Simulation summary

CuSbTeSe [Pnma] | r2SCAN+rVV10 | bulk modulus: 43 GPa
Co4Fe2MnNb [I4/mmm, #139] | r2SCAN | bulk modulus: 188 GPa
TiLa2BaO6 [Pc, #7] | r2SCAN | bulk modulus: 137 GPa
Sc3Te2Se [R-3m, #166] | r2SCAN | bulk modulus: 75 GPa
Ta2Bi4PbO11Te [Ima2, #46] | r2SCAN | bulk modulus: 66 GPa
Cs2GeCl2F2 [Pnma] | r2SCAN+rVV10 | bulk modulus: 18 GPa
Al3Ga3O8 [Cm, #8] | r2SCAN | bulk modulus: 146 GPa
Rh7Y4As6 [Im-3m, #229] | r2SCAN | bulk modulus: 148 GPa
Mg15Ti2O14NF4 [P2/m] | r2SCAN | bulk modulus: 145 GPa
rock salt gallium(III) phosphide | r2SCAN | bulk modulus: 99 GPa [experimental value: GaP (zincblende, F-43m): bulk modulus = 88.7 GPa]
Cs7LiPb8 [C2/c] | r2SCAN+rVV10 | bulk modulus: 12 GPa
Na2Cd3GeTe3Se3 [P1] | r2SCAN | bulk modulus: 27 GPa
CdHgAs2P2 [C222_1, #20] | r2SCAN+rVV10 | bulk modulus: 45 GPa
NiCo2As2O8 [P2_1/c, #14] | r2SCAN+U | bulk modulus: 95 GPa
BeCo3Si4 [P4/mmm, #123] | PBEsol | bulk modulus: 189 GPa
Ba2OS [Pmmn, #59] | r2SCAN+rVV10 | bulk modulus: 51 GPa
Sc2SCl2 [P-3m1] | r2SCAN | bulk modulus: 26 GPa
Sn2CuCoHf2 [I-42d, #122] | r2SCAN | bulk modulus: 132 GPa
PdSr2 [Pnma, #62] | r2SCAN | bulk modulus: 30 GPa
Co5CaO10 [P1, #1] | r2SCAN+U | bulk modulus: 128 GPa
AlGa4InN6 [Pmm2, #25] | r2SCAN | bulk modulus: 186 GPa
BaTeF6 [P2_1/c, #14] | r2SCAN+rVV10 | bulk modulus: 41 GPa
PdBa4As2 [R-3m, #166] | r2SCAN+rVV10 | bulk modulus: 34 GPa
Cs2Cd5SnSe8 [P-42m] | r2SCAN+rVV10 | bulk modulus: 33 GPa
W3Ta2OsGa2Mg2Sr4Ba6O30 [Immm, #71] | r2SCAN+U | bulk modulus: 161 GPa
ScFePt2 [P4/mmm] | r2SCAN | bulk modulus: 177 GPa
zinc orthosilicate [Pmn2_1, #31] | r2SCAN | bulk modulus: 100 GPa
Mn2AlHfSiN5 [P21] | r2SCAN | bulk modulus: 169 GPa
Ge2Te3 [P1] | r2SCAN+rVV10 | bulk modulus: 12 GPa
Ta2Zr6O17 [Ima2, #46] | r2SCAN | bulk modulus: 207 GPa
Ba2YVO6 [Fm-3m] | r2SCAN | bulk modulus: 152 GPa
Sn2PbO5 [Pbam, #55] | r2SCAN | bulk modulus: 119 GPa